LAK with a full core hole on r²SCAN geometries predicts that an O atom (neighbours Ga at 1.91 Å (which has 5 O), In at 2.13 Å (5 O), Zn at 2.17 Å (4 O), In at 2.30 Å (6 O)) in amorphous phase of In-Ga-Zn-O with 2:1:2 cation stoichiometry (defect-free, melt-quenched sample 7, broadened by 1 eV, energy scale aligned to the experimental peak of ZnO) (remark: not checked against measurements; a learned potential made the glass) has a X-ray absorption cross-section σ at O K-edge peak 1 of 2 of 1.35 Mb and an O K-edge XAS peak cross-section (peak 2 of 2) of 0.68 Mb.

r²SCAN with a full core hole gives an O atom (neighbours Ga at 1.83 Å (which has 4 O), Ga at 1.89 Å (4 O), Zn at 2.02 Å (4 O)) in amorphous Ga-Zn oxide (Ga:Zn = 2:1) (defect-free, quenched sample 1, 1 eV broadening, energy scale calibrated to ZnO's measured peak) (remark: not checked against measurements; a learned potential made the glass) a X-ray absorption cross-section σ at O K-edge peak 1 of 3 of 1.28 Mb, an O K-edge XAS peak cross-section (peak 2 of 3) of 0.45 Mb and a peak absorption cross section σ_peak at the oxygen K edge (3rd peak out of 3) of 0.49 Mb.

r²SCAN with half a core hole predicts that an O atom (neighbours Ga at 1.95 Å (which has 5 O), Zn at 2.02 Å (5 O), Zn at 2.04 Å (4 O), In at 2.25 Å (5 O)) in amorphous InGaZnO4 (cooled at 270 K/ps) (defect-free, quenched sample 5, 1 eV broadening, energy scale calibrated to ZnO's measured peak) (remark: not checked against measurements; a learned potential made the glass) has a X-ray absorption cross-section σ at O K-edge peak 1 of 3 of 0.99 Mb, an O K-edge XAS peak cross-section (peak 2 of 3) of 0.87 Mb and a peak absorption cross section σ_peak at the oxygen K edge (3rd peak out of 3) of 0.82 Mb.

r²SCAN with a full core hole predicts that an O atom (of a hydroxyl; neighbours Ga at 1.96 Å (which has 5 O), In at 2.15 Å (6 O); H at 0.995 Å; 1.0 Å from the defect) at interstitial H (charge +1; as a hydroxyl; nearest metals Ga at 2.4 Å, Ga at 2.5 Å, In at 2.5 Å, Ga at 2.8 Å and Ga at 2.9 Å) in non-crystalline In-Ga oxide of metal composition In:Ga = 1:5 (broadened by 1 eV, energy scale aligned to the experimental peak of ZnO) (remark: not checked against measurements; a learned potential made the glass) has a X-ray absorption cross-section σ at O K-edge peak 1 of 4 of 0.96 Mb, an O K-edge XAS peak cross-section (peak 2 of 4) of 1.18 Mb, a peak absorption cross section σ_peak at the oxygen K edge (3rd peak out of 4) of 1.04 Mb and a σ_abs at the 4th of 4 O K-edge maxima of 0.56 Mb.

r²SCAN with half a core hole predicts that an O atom (neighbours Ga at 1.83 Å (which has 4 O), Zn at 1.84 Å (4 O), Zn at 1.94 Å (5 O)) in non-crystalline Ga-Zn oxide of metal composition Ga:Zn = 1:2 (defect-free, melt-quenched sample 3, broadened by 1 eV, energy scale aligned to the experimental peak of ZnO) (remark: not checked against measurements; a learned potential made the glass) has a X-ray absorption cross-section σ at O K-edge peak 1 of 2 of 1.21 Mb and an O K-edge XAS peak cross-section (peak 2 of 2) of 0.72 Mb.

r²SCAN with a full core hole predicts that an O atom (neighbours Zn at 1.98 Å (which has 4 O), In at 2.10 Å (5 O), Zn at 2.12 Å (5 O), In at 2.23 Å (5 O)) in amorphous In-Zn oxide (In:Zn = 1:2) (defect-free, quenched sample 4, 1 eV broadening, energy scale calibrated to ZnO's measured peak) (remark: not checked against measurements; a learned potential made the glass) has a X-ray absorption cross-section σ at O K-edge peak 1 of 4 of 1.01 Mb, an O K-edge XAS peak cross-section (peak 2 of 4) of 0.86 Mb, a peak absorption cross section σ_peak at the oxygen K edge (3rd peak out of 4) of 0.45 Mb and a σ_abs at the 4th of 4 O K-edge maxima of 0.44 Mb.

r²SCAN with a full core hole predicts that an O atom (neighbours In at 2.12 Å (which has 5 O), In at 2.15 Å (6 O), In at 2.39 Å (6 O), In at 2.40 Å (6 O)) in non-crystalline In-Zn oxide of metal composition In:Zn = 2:1 (defect-free, melt-quenched sample 2, broadened by 1 eV, energy scale aligned to the experimental peak of ZnO) (remark: not checked against measurements; a learned potential made the glass) has a X-ray absorption cross-section σ at O K-edge peak 1 of 3 of 1.53 Mb, an O K-edge XAS peak cross-section (peak 2 of 3) of 0.66 Mb and a peak absorption cross section σ_peak at the oxygen K edge (3rd peak out of 3) of 0.62 Mb.

LAK with a full core hole on r²SCAN geometries gives an O atom (neighbours Ga at 1.88 Å (which has 4 O), Zn at 2.01 Å (4 O), Zn at 2.06 Å (4 O), Zn at 2.17 Å (4 O)) in non-crystalline Ga-Zn oxide of metal composition Ga:Zn = 1:5 (defect-free, melt-quenched sample 1, broadened by 1 eV, energy scale aligned to the experimental peak of ZnO) (remark: not checked against measurements; a learned potential made the glass) a X-ray absorption cross-section σ at O K-edge peak 1 of 2 of 1.06 Mb and an O K-edge XAS peak cross-section (peak 2 of 2) of 0.94 Mb.

LAK with a full core hole on r²SCAN geometries predicts that an O atom (neighbours Ga at 1.84 Å (which has 4 O), Ga at 1.89 Å (4 O), Ga at 1.92 Å (4 O); 2.33 Å from the defect) at an O vacancy (charge +2; the missing O was bonded to 3 Ga; nearest metals Ga at 1.9 Å, Ga at 2.2 Å, Ga at 2.3 Å, Ga at 3.0 Å and Ga at 3.5 Å) in non-crystalline Ga-Zn oxide of metal composition Ga:Zn = 5:1 (broadened by 1 eV, energy scale aligned to the experimental peak of ZnO) (remark: not checked against measurements; a learned potential made the glass) has a X-ray absorption cross-section σ at O K-edge peak 1 of 2 of 1.26 Mb and an O K-edge XAS peak cross-section (peak 2 of 2) of 0.87 Mb.

r²SCAN with half a core hole gives an O atom (neighbours In at 2.07 Å (which has 6 O), In at 2.16 Å (6 O), In at 2.19 Å (5 O), In at 2.21 Å (5 O)) in non-crystalline In-Ga oxide of metal composition In:Ga = 1:1 (defect-free, melt-quenched sample 7, broadened by 1 eV, energy scale aligned to the experimental peak of ZnO) (remark: not checked against measurements; a learned potential made the glass) a X-ray absorption cross-section σ at O K-edge peak 1 of 2 of 1.20 Mb and an O K-edge XAS peak cross-section (peak 2 of 2) of 1.05 Mb.

r²SCAN with half a core hole predicts that an O atom (neighbours Ga at 1.87 Å (which has 4 O), In at 2.19 Å (6 O), In at 2.33 Å (6 O), In at 2.46 Å (7 O)) in non-crystalline In-Ga oxide of metal composition In:Ga = 3:1 (defect-free, melt-quenched sample 7, broadened by 1 eV, energy scale aligned to the experimental peak of ZnO) (remark: not checked against measurements; a learned potential made the glass) has a X-ray absorption cross-section σ at O K-edge peak 1 of 3 of 1.32 Mb, an O K-edge XAS peak cross-section (peak 2 of 3) of 1.27 Mb and a peak absorption cross section σ_peak at the oxygen K edge (3rd peak out of 3) of 0.45 Mb.

LAK with a full core hole on r²SCAN geometries predicts that an O atom (neighbours Zn at 1.88 Å (which has 4 O), Ga at 1.88 Å (4 O), Ga at 1.90 Å (5 O); 2.03 Å from the defect) at an O vacancy (charge +2; the missing O was bonded to 1 In, 2 Ga and 1 Zn; nearest metals Ga at 1.9 Å, Zn at 2.2 Å, In at 2.3 Å, Ga at 2.4 Å and Ga at 3.5 Å) in amorphous In-Ga-Zn oxide (In:Ga:Zn = 1:4:1) (1 eV broadening, energy scale calibrated to ZnO's measured peak) (remark: not checked against measurements; a learned potential made the glass; includes a lasting rearrangement of the glass) has a X-ray absorption cross-section σ at O K-edge peak 1 of 3 of 1.22 Mb, an O K-edge XAS peak cross-section (peak 2 of 3) of 0.71 Mb and a peak absorption cross section σ_peak at the oxygen K edge (3rd peak out of 3) of 0.52 Mb.

LAK with a full core hole on r²SCAN geometries gives an O atom (neighbours Ga at 1.95 Å (which has 5 O), Ga at 2.01 Å (5 O), In at 2.18 Å (6 O), In at 2.42 Å (5 O)) in amorphous phase of In-Ga-Zn-O with 2:2:1 cation stoichiometry (defect-free, melt-quenched sample 5, broadened by 1 eV, energy scale aligned to the experimental peak of ZnO) (remark: not checked against measurements; a learned potential made the glass) a X-ray absorption cross-section σ at O K-edge peak 1 of 2 of 1.06 Mb and an O K-edge XAS peak cross-section (peak 2 of 2) of 1.08 Mb.

r²SCAN with half a core hole predicts that an O atom (of a hydroxyl; neighbours Zn at 2.09 Å (which has 4 O), In at 2.16 Å (6 O), In at 2.32 Å (5 O); H at 0.995 Å; 1.0 Å from the defect) at interstitial H (charge +1; as a hydroxyl; nearest metals Zn at 2.5 Å, Zn at 2.5 Å, In at 2.7 Å, In at 2.7 Å and In at 2.7 Å) in amorphous In-Ga-Zn oxide (In:Ga:Zn = 1:1:2) (1 eV broadening, energy scale calibrated to ZnO's measured peak) (remark: not checked against measurements; a learned potential made the glass; includes a lasting rearrangement of the glass) has an O K-edge XANES peak cross-section (only peak) of 1.72 Mb.

r²SCAN with half a core hole gives an O atom (neighbours Ga at 1.82 Å (which has 4 O), Zn at 1.94 Å (4 O), In at 2.08 Å (5 O)) in amorphous phase of In-Ga-Zn-O with 1:3:2 cation stoichiometry (defect-free, melt-quenched sample 5, broadened by 1 eV, energy scale aligned to the experimental peak of ZnO) (remark: not checked against measurements; a learned potential made the glass) a X-ray absorption cross-section σ at O K-edge peak 1 of 3 of 1.24 Mb, an O K-edge XAS peak cross-section (peak 2 of 3) of 1.06 Mb and a peak absorption cross section σ_peak at the oxygen K edge (3rd peak out of 3) of 0.79 Mb.

LAK with a full core hole on r²SCAN geometries gives an O atom (neighbours Ga at 1.82 Å (which has 4 O), Zn at 2.05 Å (4 O), Zn at 2.12 Å (5 O), In at 2.18 Å (5 O); 2.57 Å from the defect) at an O vacancy (charge 0; the missing O was bonded to 2 In and 1 Ga; nearest metals In at 1.7 Å, In at 1.8 Å, Ga at 2.4 Å, In at 3.0 Å and Ga at 3.4 Å) in amorphous phase of In-Ga-Zn-O with 3:2:1 cation stoichiometry (broadened by 1 eV, energy scale aligned to the experimental peak of ZnO) (remark: not checked against measurements; a learned potential made the glass) a X-ray absorption cross-section σ at O K-edge peak 1 of 2 of 1.07 Mb and an O K-edge XAS peak cross-section (peak 2 of 2) of 0.36 Mb.